{"compound": "HgThCl6", "space_group": "R-3", "method": "r²SCAN+rVV10", "distance to the convex hull [meV/atom]": 82, "E_coh per atom [eV atom⁻¹]": 3.72, "calculated density [g/cm³]": 4.78, "formation energy with SOC [eV atom⁻¹]": -1.847}
{"compound": "C13H18N8", "space_group": "No. 2", "method": "r²SCAN+rVV10", "hole mass along an axis tilted 4° from [111] [mₑ]": 4.7, "hole effective mass at 19° from the a axis [mₑ]": 8.3, "hole mass along an axis tilted 3° from [01−1] [mₑ]": 38}
{"compound": "CsAgScCl5", "space_group": "C2/c", "method": "r²SCAN+rVV10", "n(Cs 5p) per atom summed over filled states": 6.0, "occupied Cs 5p band center relative to the valence band maximum [eV]": -6.50, "n(Ag 4d) per atom summed over filled states": 9.9, "occupied Ag 4d band center relative to the valence band maximum [eV]": -1.58, "n(Sc 3d) per atom summed over filled states": 1.5, "n(Cl 3p) per atom summed over filled states": 5.6}
{"compound": "C13H11N3O3", "space_group": "No. 7", "method": "r²SCAN+SOC", "r2SCAN E_g w/ SOC [eV]": 1.49}
{"compound": "Sc2RhPdGa4", "space_group": "Amm2", "method": "r²SCAN", "lightness (L*)": 75, "redness (a*)": 5, "CIELAB b*": 1, "C*": 5}
{"compound": "RbCu2HgCl6", "space_group": "No. 2", "method": "r²SCAN+U+rVV10", "abs(m_spin) on Cu (SOC) [μB]": 0.32}
{"compound": "BiRuO4", "space_group": "Cmcm", "method": "r²SCAN", "splitting between the top valence band and the next same-spin band [eV]": 0.00}
{"compound": "Cs3KRu2O8", "space_group": "P-3m1", "method": "r²SCAN", "magnitude of C_Q(Ru) [MHz]": 13.6, "Ru NQR frequency ν_NQR (highest line) [MHz]": 4.08}